Calculated properties

r²SCAN+D3(BJ)-ATM run on ilmenite-type MgGeO₃, C_Ge, 1-in-8 replacement finished: ΔE_sub = 3.69 eV
DFT-PBEsol run on InAg₂Sr₅ (space group Fmmm), La_Sr (9-fold site), 1-in-20 replacement finished: ΔE_sub = 0.40 eV
DFT-r2SCAN run on AlZnNb₄C₂ (space group P6̄m2), Ta_Nb (site 1 of 2), 1-in-16 replacement finished: ΔE_sub = 0.01 eV
DFT (LDA) run on Sc₂SbTe (space group R3̄m), Zr_Sc, 1-in-14 replacement (remark: doubtful: it includes the strain energy of another functional's geometry) finished: ΔE_sub = 1.08 eV
DFT-PBEsol run on Sn₃InAg₄Ba₂ (space group C222), Cd_Sn (5-fold site), 1-in-9 replacement finished: ΔE_sub = 0.64 eV
DFT-PBEsol run on Ru₂PuSi₂ (space group I4/mmm), Sc_Pu, 1-in-5 replacement finished: ΔE_sub = -0.19 eV
r²SCAN+D3(BJ)-ATM+SOC run on HgCd₂SeTe₂ (space group C2), As_Te, 1-in-8 replacement (remark: doubtful: it includes the strain energy of another functional's geometry) finished: ΔE_sub = 1.19 eV
DFT (LDA) run on HgSnS₂ (space group P3̄m1), Pb_Sn, 1-in-9 replacement (remark: doubtful: it relaxed to a cell whose proportions differ from the given one's by over 8%) finished: ΔE_sub = 0.90 eV
vdW-DF3-opt1 run on Sc₅Y₃N₈ (space group Cm), S_N (site 4 of 8), 1-in-16 replacement (remark: doubtful: it includes the strain energy of another functional's geometry) finished: ΔE_sub = 0.61 eV
DFT-PBEsol run on Hf2ZrS4Se2, V substituting for Zr in a sheet, 1 in 4 finished: ΔE_sub = 2.78 eV
r²SCAN+D4 run on ordered Cs₀.₆Li₀.₄Br (space group Cm), S_Br (3-fold site), 1-in-15 replacement finished: ΔE_sub = 2.75 eV
DFT-PBEsol run on Al₆RhBa (space group P4/mmm), Ga_Al (next to 5 Al), 1-in-24 replacement finished: ΔE_sub = -0.54 eV
rVV10 run on GaCrSe₃ (space group Cc), Ti_Cr, 1-in-6 replacement finished: ΔE_sub = -1.24 eV
DFT-PBEsol run on ordered ZnSnP₀.₅As₁.₅ (space group C2), Si_P, 1-in-4 replacement finished: ΔE_sub = 1.19 eV
OFR2 run on Ir₂ZnSe₄ (space group I4₁/amd), P_Se, 1-in-16 replacement finished: ΔE_sub = 0.41 eV
SOGGA run on La2NiCuGe2 (space group P-6m2), Zr substituting for La, 1 in 8 (remark: doubtful: it includes the strain energy of another functional's geometry) finished: ΔE_sub = 0.54 eV
BEEF-vdW run on beta-HgS (space group F-43m), As substituting for Hg, 1 in 27 finished: ΔE_sub = 0.77 eV
DFT-HSE06 run on ordered HgS₀.₇₅Se₀.₂₅ (space group P3m1), Sb_Se (site 2 of 2), 1-in-6 replacement (remark: doubtful: it includes the strain energy of another functional's geometry) finished: ΔE_sub = 1.55 eV
r²SCAN+rVV10 run on Mo₂W₂Ta₃P₇ (space group P3m1), Mn_W (site 1 of 2), 1-in-6 replacement finished: ΔE_sub = 0.69 eV
DFT-r2SCAN run on stannite ZnCu₂GeS₄, Cd_Zn, 1-in-5 replacement finished: ΔE_sub = 0.37 eV
DFT-r2SCAN run on Ta₅Si₃ (space group Fmmm), Al_Si (10-fold site), 1-in-12 replacement finished: ΔE_sub = 0.58 eV
MS1 run on K4MgCdSn2 (space group P-6m2), Rb substituting for K (next to 4 K, 3 Mg and 4 Sn), 1 in 16 (remark: doubtful: it includes the strain energy of another functional's geometry) finished: ΔE_sub = 0.12 eV
DFT (LDA) run on ordered TiPtS₀.₅Se₃.₅ (space group P3m1), Te_Se (site 6 of 7), 1-in-21 replacement (remark: doubtful: it includes the strain energy of another functional's geometry) finished: ΔE_sub = 0.60 eV
DFT-r2SCAN run on Mn₂WSi (space group Fm3̄m), Ta_W, 1-in-8 replacement finished: ΔE_sub = -0.51 eV
MACE-MPA-0 (machine-learned potential) run on FeSi₂ (space group Cmce), Pd_Si (site 2 of 2), 1-in-16 replacement finished: ΔE_sub = 0.95 eV
DFT (LDA) run on Ga₃N₂P (space group P3m1), In_Ga (next to 1 N), 1-in-12 replacement (remark: doubtful: it includes the strain energy of another functional's geometry) finished: ΔE_sub = 1.43 eV
DFT (LDA) run on Sn₂Co₃Ti₂ (space group R3m), Al_Co (site 2 of 3), 1-in-12 replacement (remark: doubtful: it includes the strain energy of another functional's geometry) finished: ΔE_sub = 2.21 eV
MACE-MPA-0 (machine-learned potential) run on NiMnSrAs₂ (space group I4̄m2), Cr_Mn, 1-in-5 replacement finished: ΔE_sub = 0.20 eV
r²SCAN+SOC run on GeSi4 (space group I41/a), As substituting for Ge, 1 in 8 finished: ΔE_sub = 0.53 eV
DFT-r2SCAN run on HgBeS₂ (space group P4̄m2), Ag_Hg, 1-in-8 replacement finished: ΔE_sub = 0.62 eV
rVV10 run on ZnP₂O₄H₄ (space group Pmma), F_O (2-fold site), 1-in-16 replacement finished: ΔE_sub = 2.07 eV
SevenNet-l3i5 (machine-learned potential) run on Cu2CdGeSe3Te (space group Cm), Bi substituting for Te, 1 in 4 finished: ΔE_sub = 1.00 eV